Calculated properties

Formula & Case & Method & Remark & Result \\
\hline
uncovered (0001) face of ruthenium & surface Ru atom (bonded to 9 Ru, and to Al of the adsorbate; level with the adsorbate-free surface's top heavy atom) beside intact adsorbed AlMeCl2, coverage = 0.99/nm2 & r2SCAN ΔSCF on r2SCAN+rVV10 geometries & its lab check passed, but had no case like this; at best metastable, as a reacted form is lower & Ru 3d5/2 core-level binding energy relative to EF (calibrated against one experimental peak) 279.53 eV; Ru 3d5/2 BE shift from the substrate signal -0.47 eV; initial-state Ru 3d5/2 chemical shift referenced to the substrate signal -0.44 eV; final-state contribution to the Ru 3d5/2 core-level shift relative to the substrate peak -0.03 eV \\
α-quartz SiO₂ & S(O)–Liᵢ pair, spin state with total moment 0 μB for defect charge +1 and 1 μB for defect charge 0 & r2SCAN meta-GGA & one charge is never the lowest (negative U); the pair isn't bound at some charges; this method missed its lab check & trap level Et − Ev (0/+) 5.89 eV; trap depth Ec − Et (0/+) 0.72 eV \\
a-In–Ga–Zn–O with cation ratio In:Ga:Zn = 3:2:1 & In atom (neighbours O at 2.02, 2.03, 2.06 and 2.14 Å; nearest metal In at 3.22 Å; 2.37 Å from the defect) at an O vacancy (charge +2; the missing O was bonded to 4 In; nearest metals In at 2.2 Å, In at 2.4 Å, In at 2.5 Å, In at 2.5 Å and In at 3.0 Å) & HSE06 ΔSCF on r2SCAN geometries & not checked against measurements; a learned potential made the glass; without the cell's charged background, about 0.2 eV higher per unit of positive charge & In 3d XPS binding energy shift vs. the mean over In atoms in the defect-free film 0.53 eV \\
a-In–Ga–Zn–O with cation ratio In:Ga:Zn = 1:1:4 & Zn atom (bonded to 4 O; 3.26 Å from the defect) at an O vacancy holding one H (charge +1; as H on metal; the missing O was bonded to 2 In and 2 Zn; nearest metals In at 1.9 Å, Zn at 2.0 Å, Zn at 2.2 Å, In at 3.0 Å and Ga at 3.0 Å) & LAK on r2SCAN geometries & such values missed their lab check; a learned potential made the glass & ⁶⁷Zn NQCC (C_Q) 39.5 MHz \\